Computed values

| crystal | system | functional | remark | result |
|---|---|---|---|---|
| amorphous InGaZnO4 surface at a coverage of 6.9 OH per nm² | C atom (in C3H7AlO; bonded to 3 H and C; one of 2 alike) of the adsorbed product of the step O-H* + O-AlMe(OiPr)* → (O)2Al(OiPr)* + CH4 (earlier: AlMe2(OiPr) monomer binds at O-H and loses Me as CH4), coverage 0.86 × 10¹⁴ cm⁻² | HSE06 ΔSCF on r2SCAN+rVV10 geometries | not checked against measurements; one small patch, and a learned potential made the glass; the surface is metastable, as it has a lower form; the product may have lower forms | core-level C 1s binding-energy shift (relative to C bonded to 3 H and C in gaseous AlMe2(OiPr)) -0.59 eV |
| (101) surface of α-cristobalite SiO2 with a single-silanol density of 4.9 nm⁻² | C atom (in C7H13N2Zr; bonded to 3 H and N; one of 2 alike) of the adsorbed product of the step O-Zr(C5H5)(NMe2)2* + NH3 → O-Zr(C5H5)(NH2)(NMe2)* + HNMe2 (earlier: ZrCp(NMe2)3 binds at O-H and loses NMe2 as HNMe2), coverage 0.61 × 10¹⁴ cm⁻² | PBEsol ΔSCF on r2SCAN+rVV10 geometries | not checked against measurements; the product may have lower forms | core-level C 1s binding-energy shift (relative to C bonded to 3 H and N in gaseous ZrCp(NMe2)3) 0.45 eV |